Ru4Al5Ge (Cmmm) by PBEsol+DMFT -> calculated band gap 0.00 eV
Pd3Au (I4/mmm), Au_Pd^× (site 2 of 2), 32 atoms/cell by HSE -> density of states within about 0.4 eV of the Fermi level 0.973 states/eV per atom